## V2Re [P-3m1]
TM results
DOS near E_F (about ±0.2 eV): 0.636 states/eV per atom
average Fermi velocity: 4.804 10⁵ m/s